| formula | symmetry | case | expt. | functional | theoretical band gap [eV] |
|---|---|---|---|---|---|
| Ag2W5 | C2/m | (100)-oriented surface, thickness t = 9.2 Å | - | SG4 | 0.00 |
| Rh2Sn2Sr | I4/mmm | (100)-oriented surface, thickness t = 4.4 Å | - | HSE06 hybrid DFT | 0.00 |
| InGaAsSb | P4mm | (110) surface, 8.1 Å film | - | HSE06 hybrid DFT | 0.00 |
| Ba5SrTiO8 | Immm | - | - | HSEsol | 3.41 |
| As4Hf2Ni4Zr | I-42m | - | - | DFT (PBEsol) | 0.56 |
| CCr2Zn | R-3m | (11-20)-oriented surface, thickness t = 4.2 Å | - | PBEsol+DMFT | 0.00 |
| SeSn2Te | P4/mmm | - | - | WC | 0.00 |
| AsCa2H | P4/nmm | - | - | DFT-LDA | 0.55 |
| MnNaO6Si2 clinopyroxene | - | (110)-oriented surface, thickness t = 12.6 Å | - | HISS | 3.41 |
| TiTa2Ru4Al | - | (110) film, about 9 Å thick, with Ir for the outermost Al | - | HSE06 hybrid DFT | 0.00 |
| Co4P2Zr | P42/mnm | - | - | HSE06 hybrid DFT | 0.00 |
| Au8BiIn4Sb3 | Fmm2 | - | - | DFT (PBEsol) | 0.00 |
| AlO3Sc | P21/m | - | - | r2SCAN+rVV10 | 5.45 |
| O10Pb4STe | Cm | - | - | r2SCAN meta-GGA | 2.11 |
| Fe3GeSn | - | thin (10-11)-oriented layer, around 8 Å in thickness, indices relative to the ordered structure's axes | - | HSE06 hybrid DFT | 0.00 |
| AlMg2Pd4Y | R-3m | (11-20)-oriented surface, thickness t = 4.5 Å | - | HISS | 0.00 |
| CaF12Sb2 | P-1 | 2D sheet, 2 ML | - | HSE06+D3 | 7.44 |
| HfS4Zr | C2/m | - | - | HSE06+D3 | 1.86 |
| A-type Gd2O3 | - | (11-20)-oriented surface, thickness t = 5.6 Å | bulk Gd2O3 (Ia-3): band gap = 5.3 eV (approximate) | HISS | 3.62 |
| AgAu8Pd2 | C2/m | - | - | SG4 | 0.00 |
| InSn | P-6m2 | (11-20)-oriented surface, thickness t = 4.9 Å | bulk InSn (phase not stated): band gap = 0 eV (a metal, no gap) | optPBE-vdW | 0.00 |
| AlGa4In | C2/m | (010)-oriented surface, thickness t = 9.6 Å | - | HSE06 hybrid DFT | 0.00 |
| L12 Pt3Sn | - | (311)-oriented surface, thickness t = 4.8 Å | - | HSE06 hybrid DFT | 0.00 |
| AgAl4Ni3 | Im-3m | - | - | HSE03 | 0.00 |
| GaInTe3 | P21/c | (010)-oriented surface, thickness t = 8.1 Å | - | WC | 1.08 |
| AlAu | Pnma | (010)-oriented surface, thickness t = 7.0 Å | bulk AlAu (phase not stated): band gap = 0 eV (metallic, no gap) | LDA+SOC | 0.00 |
| NbO5V | P21/m | (010)-oriented surface, thickness t = 7.4 Å | - | HISS | 4.16 |
| IrMo | P4/mmm | - | IrMo (Pmma): band gap = 0 eV (a metal, no gap) | r2SCAN-L | 0.00 |
| AuSe5Y6 | C2/m | - | - | HSE06 hybrid DFT | 0.00 |
| I2OTh | R3m | - | - | HSE12 | 2.73 |
| Ag4BaS4Se4Sn2Sr | P2 | - | - | M06-2X | 3.66 |
| N5TaY4 | I4 | (110)-oriented surface, thickness t = 15.8 Å | - | HSEsol | 0.00 |